Computed values

gas-phase dissociation AlH2(NEt2) → AlH2 + NEt2
functional: r2SCAN-D4//ωB97X-D3(BJ)
remark: not checked against measurements
BDE(0 K): 3.70 eV

the gas-phase dissociation Co(O)H2 → CoH2 + O
functional: ωB97M-V//ωB97X-D3(BJ)
remark: not checked against measurements; unsure, as CCSD(T) disagrees; the double hybrid and the other functionals disagree; a species has a lower, rearranged form; the neutral has a lower form
BDE(0 K): 2.68 eV

gas-phase dissociation TiCp2 → TiCp + Cp
functional: ωB97M-V//ωB97X-D3(BJ)
remark: not checked against measurements; a ground state's spin is unsure
BDE(0 K): 4.87 eV

unimolecular decomposition of SnCl3(O2CH)(g) to SnCl2(O2CH)(g) and Cl(g)
functional: PBE0-D3(BJ)//ωB97X-D3(BJ)
remark: not checked against measurements
BDE(0 K): 3.41 eV

gas-phase dissociation InCl2(NEtMe) → InCl2 + NEtMe
functional: r2SCAN-D4//ωB97X-D3(BJ)
remark: not checked against measurements
BDE(0 K): 2.09 eV

gas-phase dissociation YCl3(NCMe) → YCl2(NCMe) + Cl, NCMe: acetonitrile
functional: r2SCAN-D4//ωB97X-D3(BJ)
remark: not checked against measurements
BDE(0 K): 5.02 eV

the gas-phase dissociation Ru(Me-amd)(CO)2 → Ru(Me-amd)(CO) + CO, Me-amd: N,N'-dimethylacetamidinato
functional: ωB97M-V//ωB97X-D3(BJ)
remark: not checked against measurements; far from the other functionals
BDE(0 K): 2.11 eV

gas-phase dissociation CrCp2 → CrCp + Cp
functional: r2SCAN-D4//ωB97X-D3(BJ)
remark: not checked against measurements
BDE(0 K): 4.03 eV

gas-phase dissociation SeCl(NMe2) → SeCl + NMe2
functional: CCSD(T)//ωB97X-D3(BJ)
remark: not checked against measurements
BDE(0 K): 2.40 eV

the gas-phase dissociation PH2(NEtMe) → PH2 + NEtMe
functional: PBE0-D3(BJ)//ωB97X-D3(BJ)
remark: not checked against measurements
BDE(0 K): 2.64 eV

the gas-phase dissociation MoO2(OH) → MoO(OH) + O
functional: PBE0-D3(BJ)//ωB97X-D3(BJ)
remark: not checked against measurements
BDE(0 K): 6.10 eV

the gas-phase dissociation RhOBr2 → RhBr2 + O
functional: ωB97M-V//ωB97X-D3(BJ)
remark: not checked against measurements; unsure, as CCSD(T) disagrees
BDE(0 K): 3.22 eV

gas-phase dissociation GaEt → Ga + C2H5
functional: PBE0-D3(BJ)//ωB97X-D3(BJ)
remark: not checked against measurements
BDE(0 K): 2.33 eV

gas-phase dissociation AlMe2(PH3) → AlMe(PH3) + CH3
functional: CCSD(T)//ωB97X-D3(BJ)
remark: not checked against measurements
BDE(0 K): 2.12 eV

gas-phase dissociation Ge(OH)(Me-amd) → Ge(Me-amd) + OH, Me-amd: N,N'-dimethylacetamidinato
functional: r2SCAN-D4//ωB97X-D3(BJ)
remark: not checked against measurements
BDE(0 K): 4.00 eV

gas-phase dissociation GaMePh → GaPh + CH3
functional: B2GP-PLYP-D3(BJ)//ωB97X-D3(BJ)
remark: not checked against measurements
BDE(0 K): 1.36 eV

gas-phase dissociation Ta(CH2Ph)Cl4 → Ta(CH2Ph)Cl3 + Cl
functional: PBE0-D3(BJ)//ωB97X-D3(BJ)
remark: not checked against measurements
BDE(0 K): 3.75 eV

bond scission in a free TeO2(OH)2 molecule to form TeO2(OH) and OH
functional: ωB97M-V//ωB97X-D3(BJ)
remark: not checked against measurements
BDE(0 K): 2.67 eV

gas-phase dissociation Te(OH)(OEt) → Te(OH) + OEt
functional: r2SCAN-D4//ωB97X-D3(BJ)
remark: not checked against measurements; a structure keeps a stray imaginary mode
BDE(0 K): 2.17 eV

the gas-phase dissociation AlH2(NMe3) → AlH2 + NMe3
functional: CCSD(T)//ωB97X-D3(BJ)
remark: not checked against measurements
BDE(0 K): 1.25 eV

gas-phase dissociation YHEt2 → YEt2 + H
functional: r2SCAN-D4//ωB97X-D3(BJ)
remark: not checked against measurements
BDE(0 K): 3.03 eV

the gas-phase dissociation HfCl3(NiPr2) → HfCl3 + NiPr2
functional: ωB97M-V//ωB97X-D3(BJ)
remark: not checked against measurements
BDE(0 K): 4.33 eV

unimolecular decomposition of CH2ClCH2Cl(g) to CH2ClCH2(g) and Cl(g), parent molecule: 1,2-dichloroethane
functional: ωB97M-V//ωB97X-D3(BJ)
remark: not checked against measurements
BDE(0 K): 3.57 eV

gas-phase dissociation c-C4H6F2 → C4H6F (SMILES F[C]1CCC1) + F, parent molecule: 1,1-difluorocyclobutane
functional: ωB97M-V//ωB97X-D3(BJ)
remark: not checked against measurements
BDE(0 K): 5.27 eV

gas-phase dissociation Ru(MeCp)2 → Ru(MeCp) + MeCp
functional: PBE0-D3(BJ)//ωB97X-D3(BJ)
remark: not checked against measurements
BDE(0 K): 5.83 eV

unimolecular decomposition of SiHFBr2(g) to SiHFBr(g) and Br(g)
functional: ωB97M-V//ωB97X-D3(BJ)
remark: not checked against measurements
BDE(0 K): 4.04 eV

gas-phase dissociation SnMe2F → SnMe2 + F
functional: CCSD(T)//ωB97X-D3(BJ)
remark: not checked against measurements
BDE(0 K): 4.01 eV

unimolecular decomposition of SiHCl2I(g) to SiHClI(g) and Cl(g)
functional: r2SCAN-D4//ωB97X-D3(BJ)
remark: not checked against measurements
BDE(0 K): 4.47 eV

gas-phase dissociation SiMeF3 → SiMeF2 + F
functional: B2GP-PLYP-D3(BJ)//ωB97X-D3(BJ)
remark: not checked against measurements
BDE(0 K): 6.99 eV

gas-phase dissociation InH2(NMe3) → InH(NMe3) + H
functional: PBE0-D3(BJ)//ωB97X-D3(BJ)
remark: not checked against measurements
BDE(0 K): 1.63 eV

unimolecular decomposition of SiBr4(g) to SiBr3(g) and Br(g)
functional: r2SCAN-D4//ωB97X-D3(BJ)
remark: not checked against measurements
BDE(0 K): 3.65 eV

unimolecular decomposition of InCl(OH2)(g) to In(OH2)(g) and Cl(g)
functional: r2SCAN-D4//ωB97X-D3(BJ)
remark: not checked against measurements
BDE(0 K): 4.67 eV